r2SCAN+rVV10 run on one H atom on free-standing graphene with a single C vacancy whose 3 rim atoms are replaced by N, where it lands finished: absolute height relative to the sheet midplane = 0.00 Å, H Bader charge = 0.62 e, local moment of H in the PAW sphere = 0.00 μ_B, minimum H(guest)–N(sheet) distance = 1.06 Å, maximal single-atom displacement in the host sheet = 0.19 Å, M_tot (spin) = 0.00 μ_B
r2SCAN+rVV10 run on one Ar atom on free-standing monolayer h-BN with a 13-atom hole (the three rings about one B) whose 9 rim atoms each carry one H, in the physisorbed state finished: absolute height relative to the sheet midplane = 0.75 Å, lateral distance from the defect center = 0.10 Å, Ar Bader charge = 0.00 e, minimum Ar(guest)–H(sheet) distance = 3.00 Å, maximal single-atom displacement in the host sheet = 0.07 Å, M_tot (spin) = 0.00 μ_B
r2SCAN+rVV10 run on Hf single atom on freestanding graphene with a one-hexagon pore whose 6 edge atoms are singly passivated by F, relaxed adsorption geometry (remark: this method missed its lab check) finished: d⊥ from the sheet mid-plane = 2.01 Å
r2SCAN+rVV10 run on Re single atom + 2 V_Se2 (adjacent columns) in free-standing 1H-WSe₂ monolayer, at its energetically most favourable site (remark: at its deepest site the atom has taken the place of one W, which it pushed off) finished: d⊥ from the sheet mid-plane = 0.34 Å, Bader charge on the Re atom = -0.07 e, Hirshfeld magnetic moment of Re = 0.36 μ_B, total spin moment of the cell = 1 μ_B, nearest-neighbor Re–Se distance = 2.45 Å, nearest-neighbor Re–W distance = 2.46 Å
r2SCAN+rVV10 run on one O atom on free-standing graphene with a four-atom hole (one C and its three neighbours) whose 6 rim atoms each carry one H, where it lands finished: absolute height relative to the sheet midplane = 0.21 Å, O Bader charge = -1.06 e, local moment of O in the PAW sphere = 0.00 μ_B, minimum O(guest)–C(sheet) distance = 1.45 Å, maximal single-atom displacement in the host sheet = 2.22 Å, M_tot (spin) = 0.00 μ_B
r2SCAN+rVV10 run on one Sc atom on suspended single-layer 1H-WSe₂ with a vacancy cluster of one W plus its six nearest-neighbour Se atoms, TS for passing through the sheet finished: d⊥ from the sheet mid-plane = 1.17 Å, Bader charge on the Sc atom = 1.62 e, Hirshfeld magnetic moment of Sc = 0.09 μ_B, total spin moment of the cell = 1 μ_B, nearest-neighbor Sc–Se distance = 2.59 Å, nearest-neighbor Sc–W distance = 2.93 Å
r2SCAN+rVV10 run on one V adatom on free-standing monolayer 1H-MoS₂ with one Mo replaced by Re, relaxed adsorption geometry (remark: this method missed its lab check) finished: d⊥ from the sheet mid-plane = 2.76 Å